First-principles data

r2SCAN meta-GGA run on TcNi₆Ga [P4/mmm, no. 123] finished: G-modulus = 97 GPa, elastic modulus (E) = 255 GPa
r²SCAN+rVV10 run on BaSn₂Bi [P4/mmm, no. 123] finished: G-modulus = 22 GPa, elastic modulus (E) = 57 GPa
r2SCAN meta-GGA run on L12 VRh₃ finished: G-modulus = 170 GPa, elastic modulus (E) = 425 GPa
r2SCAN meta-GGA run on MnPt7Ge2 [I4/mmm] finished: G-modulus = 63 GPa, elastic modulus (E) = 171 GPa